crystal; symmetry; system; method; remark; result
Ag₄ZnIn₂(100) slab; C2/m, monoclinic; 11.9 Å thick film; r2SCAN meta-GGA; -; work function 3.95 eV
BaSrCuGe; R3m; (11-20) surface, 4.3 Å film; optB88-vdW; -; work function 2.68 eV
Nb₅V; C2/m, monoclinic; -; PET-OMAD-S (machine-learned potential); -; mean atomic volume 16.8 Å^3/atom
NaCN₄H₃O; Pmma, orthorhombic; two-dimensional crystal, layer count 1; GW (G0W0 from r2SCAN); doubtful; theoretical direct band gap 8.557 eV
ZrTaC2; C2/m; -; r2SCAN meta-GGA; -; formation energy -0.93 eV per atom
Ti₂Ta₂NbRu₅(101) slab; P4/mmm, tetragonal; 12.0 Å thick film; r2SCAN meta-GGA; -; surface energy γ 2.92 J m-2
KLiCu₂Cl₄(001) slab; I222, orthorhombic; 12.0 Å thick film; DFT (PBEsol); -; conduction band minimum below the vacuum level 2.93 eV
Na₃BrI₂; Immm, orthorhombic; neutral I-on-Br antisite (I_Br), 30-atom cell, μi = μi(pure element); HSE06 hybrid DFT; doubtful: it includes the strain energy of another functional's geometry; E_form 0.55 eV
YGeBi; Cmcm; (001) surface, 6.2 Å film; HSE06 hybrid DFT; -; theoretical band gap 0.00 eV
Ru₆Pt(112̄0) slab; R3̄m, rhombohedral; 6.7 Å thick film; r2SCAN+SOC; -; work function 4.52 eV
PdNiIn₃(101̄0) slab; P3̄m1, trigonal; 15.4 Å thick film; r2SCAN meta-GGA; -; surface energy γ 1.25 J m-2
Au₂Ag₈In(110) slab; C2/m, monoclinic; 7.9 Å thick film; r2SCAN meta-GGA; -; work function 4.20 eV
MgHfNiZn(110) slab; F4̄3m, cubic; 8.9 Å thick film; DFT-LDA; -; DOS near EF (about ±0.2 eV) 0.664 states/eV per atom
CrPt₂Ni; I4̄m2, tetragonal; -; N12; -; "DOS near EF (about ±0.4 eV) 1.215 states/eV per atom; highest spin magnetic moment among all atomic sites 2.140 μB"
TiMn2Sb; Fm-3m; neutral Sb vacancy, 32-atom cell, from the pure elements; PET-OMat-S (machine-learned potential); -; E_form 4.02 eV
Sr₂TeBr₂(112̄0) slab; P3̄m1, trigonal; 7.1 Å thick film; HSE12; -; IP 5.19 eV
Pb₃CdSn₂S₆; P1̄, triclinic; neutral Sn-on-Pb antisite (Sn_Pb) (site 1 of 2), 36-atom simulation cell; DFT (PBEsol); -; "theoretical largest energy gap near the Fermi level 0.231 eV; theoretical occupied-unoccupied gap 0.231 eV"
ThCr2Si2-type LaCo₂Si₂; -; Ni replacing Co (Ni_Co), 1/10 substitution; r2SCAN meta-GGA; -; "DOS near EF (about ±0.4 eV) 0.628 states/eV per atom; spin polarization near the Fermi level 19.20 %; total spin moment per cell 6.229 μB; highest spin magnetic moment among all atomic sites 0.820 μB"
Pd3AuSn6; R-3m; (11-20) surface, 8.8 Å film; DFT (PBEsol); -; surface energy γ 0.81 J m-2
CsO₄Br(001) slab; I4₁/amd, tetragonal; 11.1 Å thick film; HSE06 hybrid DFT; -; IP 8.55 eV
WMo₃Se₆Te₂; P6̄m2, hexagonal; P replacing Te (P_Te), 1/6 substitution; PET-OMat-S+D3(BJ) (machine-learned potential); -; ΔE_sub -0.07 eV
HfTaGaC(112̄0) slab; P3̄m1, trigonal; 7.9 Å thick film; HSE06 hybrid DFT; -; DOS near EF (about ±0.2 eV) 0.366 states/eV per atom
TiAgIn; C2/m; (100) surface, 14.3 Å film; DFT-LDA; doubtful: it includes the strain energy of another functional's geometry; surface energy γ 1.47 J m-2
Sc₃Ir₂Ga₄(110) slab; C2/m, monoclinic; 7.8 Å thick film; HSE06 hybrid DFT; -; work function 4.25 eV